crystal & symmetry & method & incompressibility [GPa] \\
\hline
HfRh3Ge2 & P63/mmc & r2SCAN & 208 \\
CuHg$_3$Se$_4$ & I$\bar{4}$2m & r2SCAN+rVV10 & 59 \\
Sc$_3$GaO$_6$ & R$\bar{3}$ & r2SCAN+rVV10 & 193 \\
LuGe2 & Cmcm & r2SCAN & 81 \\